Calculated properties

CdGa$_2$Se$_2$Te$_2$ (space group C2), As incorporated on the Te sublattice, 1 in every 10 substituted by HSE06 → a 8.348 Å, lattice constant b 11.31 Å, lattice constant c 5.974 Å, average of the 3 shortest interatomic distances from the doping site 2.513 Å, ΔV$_{atom}$/V$_{atom}$ -0.518 %
AuCu2Sn3 (space group R-3), (11-20) surface, 3.6 Å film by r2SCAN → mean nearest-neighbour distance 2.593 Å, extent of the slab's atomic coordinates along the surface normal 2.302 Å, shortest interatomic contact 2.547 Å
Mg6ZnIn2 (space group P-62m), neutral In vacancy, 27-atom cell, from the pure elements by r²SCAN+D3(BJ) (remark: doubtful) → formation energy 1.30 eV
Be$_3$Zn$_4$Te$_7$ (space group R3m) by optB86b-vdW (remark: doubtful: it includes the strain energy of another functional's geometry) → formation energy -0.37 eV atom⁻¹
Nb$_2$Co (101) surface (space group I4/mcm), 7.7 Å thick film by HISS+SOC → vacuum work function 4.04 eV
BaY$_2$Ag$_3$ (110) surface (space group P4/mmm), 5.2 Å thick film by LDA (remark: doubtful: it includes the strain energy of another functional's geometry) → specific surface energy 1.03 J m-2
ScAg8 (space group I4/mmm) by OFR2 → DOS within ~0.4 eV of E$_F$ 0.486 states/eV per atom
NbCo2Al3 (space group P4/mmm), neutral Al vacancy (4-fold site), 24-atom cell by MVS → DOS within ~0.4 eV of E$_F$ 0.503 states/eV per atom
ZrTi$_2$VSi$_8$ (space group Amm2), neutral Si vacancy (next to 4 Si, 2 Ti and 2 V), 36 atoms per supercell by PBEsol → DOS within ~0.4 eV of E$_F$ 0.329 states/eV per atom
Mg$_4$ZnIn$_5$ (100) surface (space group P$\bar{1}$), 10.1 Å thick film by PBEsol+D3(BJ) → calculated electronic band gap 0.00 eV
SrAgCrSe$_3$ (space group P2$_1$/m), Br incorporated on the Se sublattice (next to 3 Ag and 1 Cr), 8.33% Br-doped by PBEsol (remark: doubtful: the moment doesn't fit the electron count, so bands are partly filled on this k-mesh) → calculated largest E$_g$ near the Fermi energy 0.268 eV, calculated highest occupied to lowest unoccupied eigenvalue gap 0.000 eV
MgSc2Br6 (space group C2/m) by r²SCAN+D3(BJ) → DOS within ~0.2 eV of E$_F$ 0.637 states/eV per atom
famatinite Cu$_3$SbS$_4$, Pd incorporated on the Sb sublattice, 1 in every 4 substituted by r2SCAN → DOS within ~0.4 eV of E$_F$ 0.352 states/eV per atom
half-Heusler MgPdSb (110) surface, 15.5 Å thick film by HISS → calculated electronic band gap 0.00 eV
RbSbS$_2$ (space group P$\bar{1}$), neutral Rb vacancy (site 1 of 2), 32 atoms per supercell by MN15 → calculated highest occupied to lowest unoccupied eigenvalue gap 2.271 eV, total spin magnetic moment of the cell 1 μ_B, largest on-site spin moment 0.229 μ_B
Ba$_2$H$_2$O$_2$ClI (space group P3m1), S incorporated on the Cl sublattice, 1 in every 4 substituted by HLE16 → total spin magnetic moment of the cell 0.945 μ_B, largest on-site spin moment 0.528 μ_B